Computed values

a-InGaZnO4 (cooling rate 270 K/ps), O atom (bonded to 1 In, 1 Ga and 1 Zn at 1.80 to 2.11 Å), quenched sample no. 7, free of defects by r2SCAN with semicore states (remark: such values missed their lab check; a learned potential made the glass) -> ¹⁷O C_Q 3.76 MHz
CCHCHC adsorbed on the Rh(111) surface precovered with 4.0 × 10^14 N atoms/cm², supercell area of 1.01 nm² by rev-vdW-DF2 -> shortest C–Rh bond length between adsorbate and surface 1.97 angstrom, longest C-C bond length in the adsorbate 1.44 angstrom, r(C–H) within the adsorbate 1.09 angstrom
electron-impact dissociative attachment of AlHBr gas forming AlBr and H⁻ by CCSD(T)//ωB97X-D3(BJ) (remark: not checked against measurements) -> thermochemical threshold Eth(0 K) 0.78 eV
ZnMe2 adsorbed on Si0.5Ge0.5(100)-(2×1), with one H on each dimer atom, coverage 0.82 per nm², intact by rev-vdW-DF2//r2SCAN+rVV10 (remark: not checked against measurements; one random arrangement of the alloy; at best metastable, as a reacted form is lower in r2SCAN+rVV10) -> electronic adsorption energy ΔE_ads, exothermic negative -0.33 eV
tetragonal HfO4Si (I41/amd), hafnium–oxygen divacancy, charge -3, spin 1/2, about Cs symmetry, nucleus: Si with 3 O at 1.63 Å, with the most spin by HSE06 (remark: the isotropic part lacks core polarization) -> eigenvalue of A(²⁹Si) closest to zero -791 MHz, middle principal silicon-29 HFC value by magnitude -792 MHz, ²⁹Si A-tensor eigenvalue of greatest magnitude -951 MHz
amorphous In2O3 capped with amorphous HfO2, Hf atom (bonded to 7 O at 2.04 to 2.36 Å; 0.7 Å into the amorphous HfO2 from the interface) in a stack by r2SCAN ΔSCF on HSE06 geometries (remark: atoms' shifts narrowly missed their lab check; one small model of the interface; the frozen core made Hf's shifts 21% too large in test molecules) -> Hf 4f CLS vs. mean BE inside a-HfO2 0.05 eV
RuCp adsorbed on Ru(10-15) by rev-vdW-DF2 (remark: this method missed its lab check) -> formation energy (reference species: Ru(s), CH4(g), H2(g)) 3.43 eV
bond cleavage in Mo(NH2)Cl3* yielding Mo(NH)Cl3* and H* on the Mo/N-terminated (001) facet of β-phase Mo2N by rev-vdW-DF2 (remark: this method puts whole depositions too far uphill; the program warned about an electronic state) -> reaction energy at infinite separation of the adsorbed species 0.00 eV
the reaction Ti(CH3)2Cp2* → Ti(CH3)Cp2* + CH3* on Si-terminated C54-TiSi2(111) precovered with 8.8 Si per nm², 1.82 nm² cell by harmonic transition-state theory on RPBE//rev-vdW-DF2 (remark: a pose with a barely broken bond is lower; an adsorbed state may be short-lived; the search may have missed a lower arrangement of the layer; may be too fast, as any rise to the separated fragments isn't counted; the reactant is unbound in this method, so this means little) -> log₁₀ of the forward rate constant kf (s⁻¹) at 200 °C 11.2, log₁₀ of the forward rate constant kf (s⁻¹) at 300 °C 11.3, log₁₀ of the forward rate constant kf (s⁻¹) at 400 °C 11.4
gaseous Ta(NtBu)(NEt2), name: (tert-butylimido)(diethylamido)tantalum by PBE0-D3(BJ)//ωB97X-D3(BJ) (remark: not checked against measurements) -> vertical ionization potential 5.85 eV, adiabatic ionisation potential (AIP) for forming the rearranged cation 5.59 eV, vertical electron affinity 0.37 eV, electron affinity E(optimized neutral) − E(optimized anion) 0.59 eV, vertical photodetachment energy of the anion 0.92 eV
N-for-O substitution in amorphous In-Ga oxide with 3 In to every 1 Ga, on a threefold O site with Ga (1.93, 1.93 Å) and In (2.13 Å) neighbors in the defect-free host, Fermi energy at the conduction band edge, with respect to ½N2 and ½O2 by r2SCAN (remark: a learned potential made the glass; not checked against measurements, and a related check on crystals missed; a single hole may be bound too weakly; one site in one model) -> E_form, charge state 0 4.46 eV
amorphous In-Ga-Zn-O (In:Ga:Zn = 5:1:3), O atom (neighbours Ga at 1.80 Å (which has 4 O), In at 2.16 Å (5 O), In at 2.18 Å (6 O); 3.27 Å from the defect) at an O vacancy (charge +1; the missing O was bonded to 3 In and 1 Zn; nearest metals Zn at 1.9 Å, In at 2.1 Å, In at 2.2 Å, In at 2.8 Å and Zn at 3.0 Å) by LAK on r2SCAN geometries (remark: a learned potential made the glass; it may ionize in a larger cell; this form is never the stable one in HSE06) -> local s spin magnetization inside the PAW sphere 0.007 electrons, α minus β p-electron population in the atom's PAW sphere 0.038 electrons
amorphous SiO2 with 4.1 OH groups/nm², C atom (in a molecule with no bond to the surface; bonded to 3 H and C) of intact adsorbed acetic acid, adsorbed at an areal density of 0.69/nm² by HSE06 ΔSCF on r2SCAN+rVV10 geometries (remark: not checked against measurements; one small patch, and a learned potential made the glass; the surface is metastable, as it has a lower form) -> C 1s core-level shift with respect to C bound to 3 H and another C in gaseous AcOH -0.42 eV
β-phase Si3N4 (0001) facet with areal densities [Cl] = 6.0 nm⁻² and [NH] = 6.0 nm⁻², aniline adsorbed, surface cell area 1.50 nm² by transition-state theory on ωB97M-V//r2SCAN+rVV10 (remark: not checked against measurements) -> log10[k_des,mol (s⁻¹)] at 150 °C 12.2, log10[k_des,mol (s⁻¹)] at 250 °C 13.0
interstitial H near the interface of amorphous SiO2 on amorphous InGaZnO4 (model 2), 0.1 Å into the amorphous InGaZnO4 from interface 1, bonded to 1 O at charge +1, bonded to 1 In + 1 Zn at charge -1 by TASK (remark: one site in one model; shallow levels aren't counted) -> energetically favored charge state with the Fermi level at the top of the valence band of amorphous InGaZnO4 1 e, stable charge state at the CBM of amorphous InGaZnO4 -1 e
amorphous Al2O3 with 7.2 OH groups/nm², O atom (bonded to S, and to Al of the surface) of intact adsorbed MeSO3H, adsorbed at an areal density of 0.90/nm² by HSE06 ΔSCF on r2SCAN+rVV10 geometries (remark: not checked against measurements; one small patch, and a learned potential made the glass; the surface is metastable, as it has a lower form; at best metastable, as a reacted form is lower) -> O 1s binding energy minus that of O bonded to S in gaseous CH3SO3H -0.24 eV
2H-MoSe2 (space group P63/mmc) with P replacing 1.56% of the Se atoms (5.0×10²⁰ cm⁻³), layered bulk, neutral dopants in a periodic supercell, undoped r2SCAN+rVV10 lattice parameters, without SOC by LAK on r2SCAN+rVV10 geometries (remark: not checked against measurements) -> VBM shift upon doping, with host-core alignment 0.087 eV, Bloch character retained by the valence band edge 91 %, VBM weight on P 3.6 %, valence band edge spin splitting (minority minus majority) 0.015 eV, ΔEC on doping (host-core aligned) 0.024 eV, Bloch character retained by the conduction band edge 99 %
H-containing amorphous SiOCN (11 at.% H, simulated as Si40O40N18C10H14), one triplet O2 molecule, site: one cell's bottleneck, ring: 7 Si, 2 N, 5 O, center to nearest atom of undisturbed glass: 1.73 Å, shortest contact: O–O 2.37 Å by PBE0-D3(BJ) on r2SCAN+rVV10 geometries (remark: not checked against measurements; the glass is a bond-switching model; the search can miss sites where the gas takes an electron or reacts) -> gas permeation barrier, taken as the maximum insertion energy along the easiest path through the glass with respect to the free gas 1.74 eV, percolation barrier for diffusion through the glass, measured from the deepest site 1.97 eV
gas-phase reaction Hhfac → CF3C(OH)CHCO + CF3, Hhfac: hexafluoroacetylacetone (enol), hfac: hexafluoroacetylacetonate by ωB97M(2)//PBE0-D3(BJ) (remark: not checked against measurements) -> enthalpy of reaction at 298 K 381.0 kJ/mol
antipolar HfO2 (orthorhombic, Pbca, No. 61) with cation-site occupancies of 6.25% Al and 3.12% Ti and a compensating O-site vacancy fraction of 1.56%, cell and ions relaxed to zero stress, single Hf29Al2TiO63 SQS cell by HSE06 on r2SCAN+rVV10 geometries (remark: not checked against measurements) -> calculated band-gap energy (counting any defect levels) 4.68 eV
Σ3 (55-7)/(-1-13)[1-10] asymmetric tilt grain boundary in rock-salt TiN by r2SCAN + Landauer transport (remark: this method missed its lab check on pure metals' clean boundaries; may not be converged) -> RA 1.31 fΩ m², average probability that an electron coming from the (55-7) grain is reflected 63.5 %, average probability that an electron coming from the (-1-13) grain is reflected 61.4 %, specific Landauer conductance (per unit area) 0.4782 ×10¹⁵ S/m²
NH3 adsorbed on the Mo(110) surface precovered with 6.2 × 10^14 Br atoms/cm², supercell area of 1.12 nm² by RPBE//rev-vdW-DF2 (remark: the same calculation in rev-vdW-DF2 missed its lab check on clean surfaces) -> adsorbate binding energy (negative = attractive) -0.53 eV, weakening of adsorption relative to the clean surface (positive if weaker) 0.13 eV
hydroxylated m-ZrO2(-111) with 4.5 × 10¹⁴ bridging OH/cm², tetrakis(dimethylamido)hafnium adsorbed on a full inhibitor layer of aniline (bound by aniline + OH* → C6H6N* + H2O; 2.3 per nm²), A = 1.33 nm², P = 10 Pa by transition-state theory on optB88-vdW//r2SCAN+rVV10 (remark: not checked against measurements; it binds more strongly between the inhibitors; rates may be too high at low temperature; with estimated vibrations) -> log10 θ_mol,eq (fractional, non-reactive) at 250 °C -4.2
gaseous c-Si5H10⁻, doublet, anion of: cyclopentasilane by ωB97X-D3(BJ) -> r(Si–H) 1.512 angstrom, Si–Si bond distance 2.296 angstrom